Simulation summary

LaSnZn (#194), mobile holes (h⁺)
functional: r2SCAN+SOC
remark: The undoped crystal's own electrons and holes change the coefficient by 10 μV/K or more up to 10²⁰ per cm³ at 300 K, up to 10²¹ at 600 K and up to 10²¹ at 900 K, and the second set's often at heavier doping and lower temperature too. Those values, of which some even have their sign reversed, hang on the overlap, and on giving electrons and holes the same relaxation time. r2SCAN can close a real gap. HSE06 gives these bands no gap
Seebeck coefficient at 900 K (doping 1e+18 per cm³): -43 μV/K
Seebeck coefficient at 900 K (doping 1e+19 per cm³): -43 μV/K
Seebeck coefficient at 900 K (doping 1e+20 per cm³): -41 μV/K
Seebeck coefficient at 900 K (doping 1e+21 per cm³): 10 μV/K